Computed values

Within r2SCAN+rVV10, TmBi [Fm-3m] is found to have a 1D u$_{rms}$(Tm) at 0 K of 0.036 Å and a 1D u$_{rms}$(Bi) at 0 K of 0.032 Å.

orthorhombic VP$_{2}$O$_{7}$ [Fdd2, orthorhombic] was studied in r2SCAN+U and HSE06 (remark: signs depend on the cell's orientation), where its piezoelectric stress coefficient e$_{15}$ equals 0.01 C/m2, its piezoelectric stress coefficient e$_{24}$ equals -0.15 C/m2, its piezoelectric stress coefficient e$_{31}$ equals 0.14 C/m2, its piezoelectric stress coefficient e$_{32}$ equals -0.29 C/m2 and its piezoelectric stress coefficient e$_{33}$ equals -0.50 C/m2.

tetragonal lithium manganese arsenide LiMnAs [P4/nmm, tetragonal] (temperature: 300 K) was studied in r²SCAN, where its median heat-carrier MFP equals 43 nm, its median speed of heat-carrying phonons equals 2.6 km s⁻¹ and its median heat-carrier lifetime equals 17 ps.

rhombohedral strontium gallium phosphide SrGa$_{2}$P$_{2}$ [R-3m, rhombohedral] was studied in r2SCAN+SOC (remark: The undoped crystal's own electrons and holes change the coefficient by 10 μV/K or more up to 10¹⁸ per cm³ at 600 K and up to 10¹⁹ at 900 K, and the second set's often at heavier doping and lower temperature too. Those values hang on the gap, and on giving electrons and holes the same relaxation time. r2SCAN usually makes a gap too narrow. HSE06 gives these bands a gap of 0.56 eV), where its undoped conductivity σ divided by scattering time τ at 300 K equals 0.0076 ×10¹⁸ per Ω m s, its undoped conductivity σ divided by scattering time τ at 600 K equals 0.35 ×10¹⁸ per Ω m s and its undoped conductivity σ divided by scattering time τ at 900 K equals 1.5 ×10¹⁸ per Ω m s.

Within r²SCAN, orthorhombic Rb$_{2}$LiAsO$_{4}$ [Cmc2$_{1}$, orthorhombic] is found to have a dν/dP of the highest-wavenumber mode of 8.6 cm-1/GPa, a −d ln ω$_{max}$/d ln V of 0.38, a lowest mode Grüneisen constant from 50 cm-1 upwards of 0.13 and a bulk modulus (K) of 39 GPa.

Within r2SCAN+SOC, electrons in rhombohedral rubidium praseodymium sulfide RbPrS$_{2}$ [R-3m, rhombohedral] is found to have a Seebeck coefficient (1e+18 cm⁻³ doping, 600 K) of -627 uV/K, a Seebeck coefficient (1e+19 cm⁻³ doping, 600 K) of -429 uV/K, a Seebeck coefficient (1e+20 cm⁻³ doping, 600 K) of -237 uV/K and a Seebeck coefficient (1e+21 cm⁻³ doping, 600 K) of -84 uV/K.

rhombohedral Ba$_{2}$NBr [R-3m, rhombohedral] was studied in r2SCAN+SOC (remark: The undoped crystal's own electrons and holes change the coefficient by 10 μV/K or more up to 10¹⁸ per cm³ at 900 K, and the second set's often at heavier doping and lower temperature too. Those values hang on the gap, and on giving electrons and holes the same relaxation time. r2SCAN usually makes a gap too narrow. HSE06 gives these bands a gap of 1.90 eV), where its conductivity-to-relaxation-time ratio (undoped, a direction, 900 K) equals 0.012 ×10¹⁸ per Ω m s and its σ$_{cc}$/τ at zero doping and T = 900 K equals 0.0081 ×10¹⁸ per Ω m s.

Within HSE06+SOC, holes in monoclinic Ag$_{4}$P$_{2}$S$_{7}$ [C2/c, monoclinic] is found to have a largest ratio of power factor to scattering time at 300 K of 7.5 ×10¹⁰ W/(m K² s), a largest ratio of power factor to scattering time at 600 K of 13 ×10¹⁰ W/(m K² s) and a largest ratio of power factor to scattering time at 900 K of 16 ×10¹⁰ W/(m K² s).